Within DFT (r2SCAN), Cu3PdAs (space group P21/m, no. 11) is found to have a cell volume per atom of 13.3 Å3/atom.
Within DFT (r2SCAN), ilmenite-type TiSnO3 (space group R-3) is found to have a mass per unit volume of 4.43 g/cm3 and an atomisation energy per atom of 5.84 eV/atom.
Within DFT (r2SCAN), CoGeSb (space group P21/c, no. 14) is found to have an incompressibility of 110 GPa.
Within r²SCAN+rVV10, Sb7Te (space group R-3m) is found to have a cell volume per atom of 32.4 Å3/atom.
Within r²SCAN+rVV10, InMg2AgTe4 (space group I-42m, no. 121) is found to have a modulus of elasticity in shear of 13 GPa and a Young's modulus (Y) of 35 GPa.
Within hybrid DFT (HSE06), Cr3Lu2O12 (space group Pbcn, no. 60) is found to have a calculated VBM–CBM gap of 3.90 eV.
Within DFT (r2SCAN), the Mo2N3(10-12) surface (space group P63/mcm, no. 193) is found to have a vacuum work function of 4.92 eV.
Within DFT-PBEsol, Be2WTi (space group Fm-3m, no. 225) is found to have a mass per unit volume of 8.68 g/cm3, an energy relative to the most stable decomposition products of 324 meV per atom and a density of states at the Fermi level of 0.95 per eV per atom.
Within DFT (r2SCAN), Ba2Ac3As2S3 (space group I4/mmm) is found to have a mass per unit volume of 6.20 g/cm3, an energy relative to the most stable decomposition products of 22 meV per atom, an atomisation energy per atom of 5.07 eV/atom and a density of states at the Fermi level of 0.21 per eV per atom.
A hydrogen interstitial defect in AlZnSbTe (space group R3m, no. 160) was studied in the study of a defect (r²SCAN+rVV10, against HSE06's band edges), where its defect formation energy at mid-gap under the most favorable growth conditions equals 1.73 eV.
Ag3CaF6 (space group Cmmm, no. 65) was studied in DFT (r2SCAN), where its calculated VBM–CBM gap equals 0.46 eV.
Li4Cu2SbAsS8 (space group Cm) was studied in DD-r²SCANH with spin-orbit coupling, where its excess of the smallest direct bandgap over the fundamental bandgap at the DD-r2SCANH level equals 0.06 eV.
Within DFT (r2SCAN), Ti3W7N12 (space group P-31m) is found to have a calculated VBM–CBM gap of 0.00 eV.
Within r²SCAN+rVV10, CuS2 (space group P-421m) is found to have a net magnetization of 0.00 μB per atom.
Within DFT (r2SCAN), ZnPt5IrMg5 (space group Imm2, no. 44) is found to have a net magnetization of 0.00 μB per atom.
Ti2ThRb2O7 (space group I4/mmm, no. 139) was studied in DFT (r2SCAN), where its net magnetization equals 0.00 μB per atom.
Within DFT (r2SCAN), CoTbGe2 (space group Cmcm, no. 63) is found to have an E_form of -0.63 eV/atom.
Within DFT (r2SCAN), the (001) surface of Ni6B5 (space group C2/c) (no spin) is found to have a specific surface energy of 1.78 J m-2.
CoWSi (space group Ama2, no. 40) was studied in DFT (r2SCAN), where its E_form equals -0.39 eV/atom.
RuBaO4 (space group Pnma, no. 62) was studied in DFT (r2SCAN), where its E_form equals -1.79 eV/atom.
Within DFT (r2SCAN), Sc20KSe30 (space group P2/m, no. 10) is found to have a net magnetization of 0.00 μB per atom.
As measured, KBe2(BO3)F2 (R32) has a density of 2.4 g/cm³ (single crystal). potassium beryllium fluoroborate (KBe2(BO3)F2) (space group R32, no. 155) was studied in DFT (r2SCAN), where its mass per unit volume equals 2.44 g/cm3, its energy relative to the most stable decomposition products equals -26 meV per atom and its atomisation energy per atom equals 5.81 eV/atom.
LiCuMg2Te2I2 (space group P-421m) was studied in hybrid DFT (HSE06), where its E_form equals -0.94 eV/atom.
Within r²SCAN+rVV10, Ba8MnFe3S16 (space group Pm) is found to have an incompressibility of 43 GPa.